Simulation summary

Crystal	Symmetry	System	Method	Remark	Result
GeSi₉	R3m	-	GFN1-xTB (tight binding)	-	computed largest energy gap near the Fermi level 0.515 eV; computed energy separation between the highest filled and lowest empty states 0.515 eV
TiP-type ZrAs	P63/mmc	(11-20) surface, 9.5 Å film	r²SCAN	doubtful: it includes the strain energy of another functional's geometry	E_surf 1.5 J/m2
(010)-oriented PtPdSe₄ surface	P2₁/c	8.9 Å thick film	GGA-PBE	-	VBM depth below vacuum 4.7 eV
B20 PtAl	P213	(001) surface, 7.3 Å film	r²SCAN	doubtful: it includes the strain energy of another functional's geometry	E_surf 1.5 J/m2